Computed values

formula & space group & functional & result \\
\hline
ZrHfGa$_6$ & P4/mmm & vdW-DF2 & calculated band gap E$_g$ 0.00 eV \\
AgIn$_2$BiI$_6$ & R3 & vdW-DF3-opt2 & conduction-band effective mass 0.43 mₑ \\
TaVMoCu & F-43m & r²SCAN & near-Fermi-level density of states (DOS, window half-width ≈ 0.2 eV) 0.561 states/eV per atom; average v$_F$ 3.188 10⁵ m/s; spin polarisation near the Fermi level -47.33 %; max. atomic spin moment m$_s$ 1.479 μB; directionally averaged bare plasma frequency 3.312 eV; orientationally averaged ρλ figure of merit 17.61 10⁻¹⁶ Ω m² \\
Ir$_3$In & Pm$\bar{3}$m & r²SCAN & near-Fermi-level density of states (DOS, window half-width ≈ 0.2 eV) 0.970 states/eV per atom \\